Within HISS+SOC, Hf2 Se1 Te5 Zr1 (P3m1, no. 156) (pressurized to 2 GPa) is found to have a density of states within about 0.2 eV of the Fermi energy of 0.135 states/eV per atom. Pt2Mo-type MoNi2 (Immm, no. 71) was studied in r2SCAN, where its density of states within about 0.2 eV of the Fermi energy equals 0.683 states/eV per atom and its mean Fermi velocity ⟨v_F⟩ equals 3.989 10⁵ m/s. Mg4Rh2SnGe (P-6m2) was studied in LDA, where its density of states within about 0.2 eV of the Fermi energy equals 0.357 states/eV per atom. N2 Sc1 Ta1 (P63/mmc, no. 194) was studied in WC, where its density of states within about 0.2 eV of the Fermi energy equals 0.023 states/eV per atom. C1 Hf1 N3 Zr3 (Amm2, no. 38) (cell parameters taken from Zr3NbCN3) was studied in LDA, where its density of states within about 0.2 eV of the Fermi energy equals 0.275 states/eV per atom. L12 PdCu3 was studied in HSE06, where its density of states within about 0.2 eV of the Fermi energy equals 0.278 states/eV per atom and its mean Fermi velocity ⟨v_F⟩ equals 9.321 10⁵ m/s. Within LDA, Ca1 Cu1 (Cmcm, no. 63) (cell parameters taken from CaAu) is found to have a density of states within about 0.2 eV of the Fermi energy of 0.535 states/eV per atom and a mean Fermi velocity ⟨v_F⟩ of 5.544 10⁵ m/s. Within PBEsol, ScZn2Sb (I4/mmm) is found to have a density of states within about 0.2 eV of the Fermi energy of 0.600 states/eV per atom, a mean Fermi velocity ⟨v_F⟩ of 5.767 10⁵ m/s, a direction-averaged Drude plasma frequency of 5.744 eV, an ab-plane unscreened plasma frequency of 5.476 eV, an ω_p ∥ c of 6.246 eV and a (ρλ)_avg over directions of 9.674 10⁻¹⁶ Ω m². Within PBEsol, Cu1 Nb1 Ru1 W1 (Pmm2, no. 25) is found to have a density of states within about 0.2 eV of the Fermi energy of 0.789 states/eV per atom, a mean Fermi velocity ⟨v_F⟩ of 3.485 10⁵ m/s, a direction-averaged Drude plasma frequency of 4.770 eV and a (ρλ)_avg over directions of 9.627 10⁻¹⁶ Ω m². Within r2SCAN, Hf1 Mo1 P4 Ta2 (P3m1, no. 156) is found to have a density of states within about 0.2 eV of the Fermi energy of 0.250 states/eV per atom. Sc4PSe3 (Pm-3m) (+1% biaxial strain in the (111) plane) was studied in HSE06 (remark: doubtful), where its density of states within about 0.2 eV of the Fermi energy equals 0.471 states/eV per atom. Ca2RuIrGaSi (Pmm2) (+2.25% shear strain between [010] and [100]) was studied in rev-vdW-DF2, where its density of states within about 0.2 eV of the Fermi energy equals 0.335 states/eV per atom, its strain energy per atom equals 2.324 meV per atom and its σ_shear equals 1.595 GPa. Within BEEF-vdW, Ag2 La2 Si1 Sn1 (P3m1, no. 156) is found to have a density of states within about 0.2 eV of the Fermi energy of 0.188 states/eV per atom. Within HSE06, As1 Bi1 Sb2 Sc4 (P2/m, no. 10) ((001)-plane biaxial strain: -3.6%, cell clamped out of plane) is found to have a density of states within about 0.2 eV of the Fermi energy of 0.110 states/eV per atom, a strain energy per atom of 36.20 meV per atom and a mean in-plane normal stress in the tension-positive convention of -7.088 GPa. Within r2SCAN+rVV10, Mg1 Rh3 V2 (P4/mmm, no. 123) is found to have a density of states within about 0.2 eV of the Fermi energy of 1.063 states/eV per atom. Within r2SCAN, Ti3 V1 (Fm-3m, no. 225) is found to have a density of states within about 0.2 eV of the Fermi energy of 1.291 states/eV per atom, a mean Fermi velocity ⟨v_F⟩ of 2.962 10⁵ m/s, a spin polarization ratio near the Fermi energy of -15.79 % and a maximum local spin moment of 1.915 μB. Within optB88-vdW, B4 Rh2 Ta1 (Immm, no. 71) is found to have a density of states within about 0.2 eV of the Fermi energy of 0.240 states/eV per atom. Within LDA, TiHfSb (I4mm) is found to have a density of states within about 0.2 eV of the Fermi energy of 1.028 states/eV per atom and a mean Fermi velocity ⟨v_F⟩ of 2.371 10⁵ m/s. Within WC, C2 Hf1 Ta1 (Pmmn, no. 59) is found to have a density of states within about 0.2 eV of the Fermi energy of 0.273 states/eV per atom. Within r2SCAN, Ag3 Ca2 La1 (P4/mmm, no. 123) (cell parameters taken from Ca2Mg3La) is found to have a density of states within about 0.2 eV of the Fermi energy of 0.751 states/eV per atom, a direction-averaged Drude plasma frequency of 4.114 eV, an ab-plane unscreened plasma frequency of 4.109 eV, an ω_p ∥ c of 4.122 eV, a (ρλ)_avg over directions of 16.73 10⁻¹⁶ Ω m² and an ab-plane ρ × λ of 16.54 10⁻¹⁶ Ω m². Cr1 Lu1 O1 Y2 (P4/mmm, no. 123) (pressurized to 15 GPa) was studied in LDA, where its density of states within about 0.2 eV of the Fermi energy equals 0.890 states/eV per atom, its spin polarization ratio near the Fermi energy equals -1.94 % and its maximum local spin moment equals 2.889 μB. Co2 Cu1 Mg3 (Cmmm, no. 65) was studied in vdW-DF-cx, where its density of states within about 0.2 eV of the Fermi energy equals 0.774 states/eV per atom. Within BLYP, C2 Mo1 Zr1 (R3m, no. 160) is found to have a density of states within about 0.2 eV of the Fermi energy of 0.069 states/eV per atom. Within HSE06, Ga1 La1 N1 Pt1 (P4/nmm, no. 129) is found to have a density of states within about 0.2 eV of the Fermi energy of 0.237 states/eV per atom. Zr2MgIn (Pmmm) was studied in PBEsol, where its density of states within about 0.2 eV of the Fermi energy equals 0.798 states/eV per atom, its mean Fermi velocity ⟨v_F⟩ equals 3.423 10⁵ m/s, its G_Hill equals 40.74 GPa, its Hill Young's modulus E_H equals 105.8 GPa, its direction-averaged Drude plasma frequency equals 3.928 eV and its (ρλ)_avg over directions equals 14.06 10⁻¹⁶ Ω m². C1 N2 Nb1 Zr2 (Imm2, no. 44) (cell parameters taken from HfZr2CN2) was studied in r2SCAN, where its density of states within about 0.2 eV of the Fermi energy equals 0.318 states/eV per atom, its direction-averaged Drude plasma frequency equals 6.177 eV and its (ρλ)_avg over directions equals 10.06 10⁻¹⁶ Ω m². Ge1 Ni1 Pd1 (P4/nmm, no. 129) ((110)-plane biaxial strain: +1.5%, cell clamped out of plane) was studied in HSE06, where its density of states within about 0.2 eV of the Fermi energy equals 0.137 states/eV per atom, its strain energy per atom equals 7.638 meV per atom and its mean in-plane normal stress in the tension-positive convention equals 5.850 GPa. Within r2SCAN, Ni2 P2 Zr1 (I4/mmm, no. 139) is found to have a density of states within about 0.2 eV of the Fermi energy of 0.338 states/eV per atom, a direction-averaged Drude plasma frequency of 3.861 eV, an ab-plane unscreened plasma frequency of 3.894 eV, an ω_p ∥ c of 3.793 eV, a (ρλ)_avg over directions of 16.39 10⁻¹⁶ Ω m² and an ab-plane ρ × λ of 16.53 10⁻¹⁶ Ω m². Within PBEsol, LaYGa2Al2 (P-3m1) is found to have a density of states within about 0.2 eV of the Fermi energy of 0.669 states/eV per atom, a G_Hill of 50.29 GPa, a Hill Young's modulus E_H of 121.9 GPa, a single-crystal elastic constant C11 of 168.1 GPa, a single-crystal elastic constant C12 of 42.21 GPa and a single-crystal elastic constant C13 of 48.31 GPa. Ag1 F5 Rb1 (C2/m, no. 12) was studied in HSE06 (remark: doubtful: it relaxed to a cell whose proportions differ from the given one's by over 8%), where its density of states within about 0.2 eV of the Fermi energy equals 0.060 states/eV per atom. Ag1 Ca1 Pd1 Zn1 (R3m, no. 160) was studied in SOGGA, where its density of states within about 0.2 eV of the Fermi energy equals 0.391 states/eV per atom and its mean Fermi velocity ⟨v_F⟩ equals 8.216 10⁵ m/s. Ba1 Se2 Te1 (P4mm, no. 99) ((001)-plane biaxial strain: +2%, cell clamped out of plane) was studied in PBEsol (remark: doubtful: the k-points may have missed a band edge, or a crossing of bands), where its density of states within about 0.2 eV of the Fermi energy equals 0.071 states/eV per atom.